First-principles data

Formula; System; Method; Remark; d_min(Ru_ads-Ru_surf) [Å]; Shortest O–Ru bond length between adsorbate and surface [Å]; Longest Ru-O bond length in the adsorbate [Å]
adsorbed RuO4 on Ru(0001) with preadsorbed O at 5.9 atoms/nm²; 1.02 nm² cell; rev-vdW-DF2; "a bond is so stretched that an adsorbate may be little more than its pieces; an adsorbed state may be short-lived; a ligand has nearly left the adsorbed molecule"; 2.49; 1.96; 2.37